First-principles data

| crystal | case | functional | remark | Hf 4f BE shift vs. the mean BE inside defect-free m-HfO<sub>2</sub> [eV] | initial-state binding-energy shift ΔE<sub>init</sub> of Hf 4f w.r.t. the interior average of pristine monoclinic-phase HfO<sub>2</sub> [eV] | final-state relaxation contribution to the Hf 4f BE shift relative to the average for atoms inside pristine monoclinic HfO<sub>2</sub> [eV] |
|---|---|---|---|---|---|---|
| layer of (001)-oriented m-HfO<sub>2</sub> with an amorphous SiO<sub>2</sub> underlayer | Hf atom (bonded to 7 O at 2.02 to 2.31 Å; 6.5 Å from the defect's centre; 4.1 Å into the monoclinic HfO2 from the interface) at interstitial H (charge +1; 0.2 Å into the monoclinic HfO2 from the interface) in a stack | PBEsol ΔSCF on HSE06 geometries | atoms' shifts narrowly missed their lab check; one small model of the interface; the frozen core made Hf's shifts 21% too large in test molecules | 0.09 | 0.08 | 0.01 |